Computed values

[LC-ωPBE-D3(BJ)/SMD//B3LYP-D4] aqueous cleavage of the Si-Si bond of Si(OSiH3)2(SiH3)-SiH3 (a cluster model of silicon under its native oxide) by F⁻, 3 extra explicit H2O, [etchant] = 1 M, associative pathway (remark: this method missed its lab check; no saddle was found, so a constrained structure stands in for it; in ωB97M-V/SMD it lies below a neighboring minimum, so is no barrier from that side): Gibbs free energy change at 25 °C from the separated reactants to transition state 1 (Si-F bond-forming step) = 32.1 kJ/mol
[ωB97M-V/C-PCM//B3LYP-D4] aqueous oxidation of the Si-Si bond of SiH3-SiH3 (a cluster model of silicon) by H2O2 with HCl, nonconcerted oxidation, 3 additional explicit H₂O, 1 M preformed etchant complex (remark: this method missed its lab check; the vibrations don't confirm a saddle): Gibbs free energy change at 25 °C from the separated reactants to transition state 1 (Si-O bond-forming step) = 145.5 kJ/mol
[r2SCAN-D4/SMD//B3LYP-D4] aqueous reaction Y(OH)2(H2O)-OSi(OH)3 + F⁻ (Y–O cleavage, Y silicate cluster model), extra explicit waters: 3, etchant: 1 M, path: new group binds to the metal first (remark: this method missed its lab check; includes the metal's uptake of water; the metal may hold too few waters; forms with a further bridge, which can be much lower, were left out): Gibbs free energy change at 25 °C from the separated reactants to transition state 1 (Y-F bond-forming step) = -22.8 kJ/mol, relative Gibbs energy ΔG of the intermediate (bond uncleaved, incoming non-water group bound to the metal, 25 °C, separated reactants as zero) = -58.7 kJ/mol, G_rel(TS2) at 25 °C (Y–O bond rupture, isolated reactants = 0) = -30.6 kJ/mol, Gibbs energy ΔG of the post-reactive complex relative to the reactants at infinite separation (25 °C) = -53.0 kJ/mol
[r2SCAN-D4/SMD//B3LYP-D4] the aqueous cleavage of the Si-O bond of Si(CH3)(OH)2-OSiH3 (a cluster model of a low-k organosilicate) by H2O2 (keeping its O-O bond), 3 further explicit waters, etchant at 1 mol/L, associative path (remark: this method missed its lab check; in ωB97M-V/SMD it lies below a neighboring minimum, so is no barrier from that side): free energy of TS1 with respect to the isolated reactants at 25 °C (Si–O formation with 2 H transfers) = 76.5 kJ/mol, ΔG of TS2 vs. separated reactants (H transfer, 25 °C) = 83.2 kJ/mol
[r2SCAN-D4/SMD//B3LYP-D4] reaction of Si(NH2)F2-N(SiH3)2 (Si3N4 cluster model) with two HF in water to break the Si–N bond, associative reaction path, 1 M etchant as a preformed complex, 3 added explicit waters (remark: this method missed its lab check; no saddle was found, so a constrained structure stands in for it): Gibbs free energy change at 25 °C from the separated reactants to transition state 1 (Si-F bond-forming step) = 32.9 kJ/mol
[ωB97M-V/SMD//B3LYP-D4] water-induced Ge–Ge bond scission in the GeH2(GeH3)-GeH3 cluster model of germanium in aqueous solution, extra explicit H2O: 6, medium: pure water, mechanism: direct with no adduct (remark: this method missed its lab check; no saddle was found, so a constrained structure stands in for it): free energy of TS1 (forming Ge-O, breaking Ge-Ge) relative to isolated reactants at 25 °C = 160.3 kJ/mol
[r2SCAN-D4/SMD//B3LYP-D4] B–O bond breaking by H2PO4⁻(aq) in the BF2-OSi(OH)3 cluster model of borosilicate glass, 3 extra explicit H2O, [etchant] = 1 M, associative pathway (remark: this method missed its lab check; no saddle was found, so a constrained structure stands in for it): Gibbs free energy change at 25 °C from the separated reactants to transition state 1 (B-O bond-forming step) = 1.8 kJ/mol, ΔG_TS2 (B-O breaking + 2 H transfers, T = 25 °C, relative to the free reactants) = 4.0 kJ/mol
[DLPNO-CCSD(T)/CBS//B3LYP-D4 plus ωB97M-V/SMD solvation] reaction Si(SiH3)F2-SiH3 + F⁻ (Si-Si cleavage, aqueous, Si cluster model), no extra explicit H2O, [etchant] = 1 M, associative mechanism (remark: this method missed its lab check; no saddle was found, so a constrained structure stands in for it; with so few waters the separated reactants lie too high, so the etchant seems too reactive): Gibbs free energy change at 25 °C from the separated reactants to transition state 1 (Si-F bond-forming step) = 18.4 kJ/mol, free energy of the second transition state (Si–Si bond breaking) with respect to the isolated reactants at 25 °C = -27.8 kJ/mol
[ωB97M-V/SMD//B3LYP-D4] the aqueous cleavage of the Si-N bond of SiF3-N(SiH3)2 (a cluster model of silicon nitride) by HF, 6 further explicit waters, etchant at 1 mol/L, associative path (remark: this method missed its lab check; no saddle was found, so a constrained structure stands in for it): Gibbs free energy difference ΔG at 25 °C of transition state 1 (Si-F formation accompanied by H transfer) with respect to the sum of the isolated reactants = 28.7 kJ/mol
[PBE0-D3(BJ)/SMD//B3LYP-D4] cleavage of the Ge–Se bond by HCl in water for the GeH2(OH)-SeGeH3 cluster model of GeSe, associative reaction path, 1 M etchant as a preformed complex, 3 added explicit waters (remark: this method missed its lab check; no saddle was found, so a constrained structure stands in for it): Gibbs free energy change at 25 °C from the separated reactants to transition state 1 (Ge-Cl bond-forming step) = 48.8 kJ/mol
[LC-ωPBE-D3(BJ)/SMD//B3LYP-D4] aqueous cleavage of the Ge-Ge bond of GeH3-GeH3 (a cluster model of germanium) by NH2O⁻, 1 M etchant, +3 explicit H2O, direct reaction, no adduct formed (remark: this method missed its lab check; the vibrations don't confirm a saddle): free energy of TS1 (forming Ge-O, breaking Ge-Ge) relative to isolated reactants at 25 °C = 105.7 kJ/mol
[LC-ωPBE-D3(BJ)/SMD//B3LYP-D4] Ge(OSiH3)2(SiH3)-SiH3 + H2O2 reaction in water (Ge–Si bond oxidation, cluster model of SiGe under native oxide), stepwise oxidation mechanism, 3 additional explicit waters, etchant concentration 1 mol/L (remark: this method missed its lab check; in ωB97M-V/SMD it lies below a neighboring minimum, so is no barrier from that side): free energy of TS1 with respect to the isolated reactants at 25 °C (Si–O formation with 2 H transfers) = 73.9 kJ/mol
[DLPNO-CCSD(T)/CBS//B3LYP-D4 plus ωB97M-V/SMD solvation] the aqueous oxidation of the Si-Si bond of SiF3-SiH2PH2 (a cluster model of phosphorus-doped silicon) by HO2⁻, 3 further explicit waters, etchant at 1 mol/L, multistep oxidation (remark: this method missed its lab check; no saddle was found, so a constrained structure stands in for it): Gibbs free energy change at 25 °C from the separated reactants to transition state 1 (Si-O bond-forming step) = 19.5 kJ/mol
[LC-ωPBE-D3(BJ)/SMD//B3LYP-D4] Ge–S bond oxidation in GeH2(OH)-SGeH3 (GeS2 cluster model) by aqueous H2O2, stepwise oxidation mechanism, 3 additional explicit waters, etchant concentration 1 mol/L (remark: this method missed its lab check): ΔG(TS1) relative to the separated reactants, S-O bond forming and O-O bond breaking, 25 °C = 183.7 kJ/mol, Gibbs energy of the first intermediate relative to the separated reactants (with the bond whole after the oxidant has split, 25 °C) = -56.4 kJ/mol, G(TS2, 2 H transfers) − G(separated reactants) at 25 °C = -48.7 kJ/mol
[PBE0-D3(BJ)/SMD//B3LYP-D4] the aqueous cleavage of the Si-Si bond of SiF3-SiH2SiH3 (a cluster model of silicon) by OH⁻, 3 further explicit waters, etchant at 1 mol/L, associative path (remark: this method missed its lab check; no saddle was found, so a constrained structure stands in for it): Gibbs free energy change at 25 °C from the separated reactants to transition state 1 (Si-O bond-forming step) = 47.4 kJ/mol
[LC-ωPBE-D3(BJ)/SMD//B3LYP-D4] the aqueous oxidation of the Si-Si bond of SiF-Si at a corner of a ten-atom cage cut from silicon and capped with H, as on a (111) face (a cluster model of silicon) by H2O2 with HCl, 3 further explicit waters, etchant at 1 mol/L, its parts already together, multistep oxidation (remark: this method missed its lab check; in ωB97M-V/SMD it lies below a neighboring minimum, so is no barrier from that side): Gibbs free energy difference ΔG at 25 °C of transition state 1 (Si-O formation accompanied by H transfer) with respect to the sum of the isolated reactants = 95.9 kJ/mol